Calculated properties

- B3AsSe3S3 (Pa-3, #205), gap: HSE06, wavelength: 589, thickness: 500: r2SCAN with independent particles and HSE06's gap, at 589 nm refractive index at 589 nm (for photon energies below the direct gap) 2.27, birefringence at 589 nm (if below the direct band gap) 0.000
- RbAuS (Cmcm, #63), gap: HSE06, wavelength: 589, thickness: 500: r2SCAN with independent particles and HSE06's gap, at 589 nm refractive index at 589 nm (for photon energies below the direct gap) 2.25, birefringence at 589 nm (if below the direct band gap) 0.449